Ta2GaC MAX phase (P63/mmc) by r2SCAN → compression modulus 211 GPa